Simulation summary

compound	symmetry	system	method	result
PtSnHfSe6	R3, no. 146	+1.2% (0001) biaxial strain	r2SCAN+rVV10	calculated minimum vertical band gap 1.256 eV
Sn2HfC3	P3m1, no. 156	-	HSE06	calculated minimum vertical band gap 2.286 eV; directionally averaged hole effective mass (harmonic mean) 0.474 m0
CaGe3S4	Pm, no. 6	+1.2% (010) biaxial strain	r2SCANh	calculated minimum vertical band gap 1.172 eV
In6PAs4Sb	Pmm2, no. 25	-	HSE06	calculated minimum vertical band gap 0.312 eV
NaCsS2	Imm2, no. 44	-	LDA	calculated minimum vertical band gap 1.516 eV
thallium hexafluorophosphate	R-3m, no. 166	-	PBEsol	calculated minimum vertical band gap 6.145 eV
AlZnAsSe	R3m, no. 160	-1% (0001) biaxial strain	HSE06	calculated minimum vertical band gap 2.467 eV
HfBaSb2O8	C2/m, no. 12	-	DD-r2SCANH	calculated minimum vertical band gap 5.977 eV
BeCd4SeTe4	I-4m2, no. 119	-	HSE06	calculated minimum vertical band gap 1.616 eV
AgScO2	P6_3/mmc, no. 194	-	vdW-DF-cx	calculated minimum vertical band gap 2.551 eV
AlGaInYSb4	Pm, no. 6	-	r2SCAN	calculated minimum vertical band gap 0.644 eV
lutetium(III) selenide	C2/c, no. 15	-	HSE06	calculated minimum vertical band gap 2.232 eV; total-energy difference E − E_R-3c -1.08 meV atom⁻¹
LuH2Cl	R-3m, no. 166	-	DD-r2SCANH	calculated minimum vertical band gap 3.471 eV
TiSi2C3	P3m1, no. 156	under 10 GPa	HSE06	calculated minimum vertical band gap 2.012 eV
Fr5CuO2Te	P4/mmm	-2% biaxial strain in the (110) plane	HISS	calculated minimum vertical band gap 1.986 eV
BaSr3S4	Cmmm	-	HSE06	calculated minimum vertical band gap 3.325 eV; directionally averaged hole effective mass (harmonic mean) 0.548 m0; Hill-averaged shear modulus GH 31.57 GPa; modulus of elasticity (Hill average) 78.06 GPa; ν_VRH 0.236; longitudinal sound speed in the polycrystalline material 4.903 km/s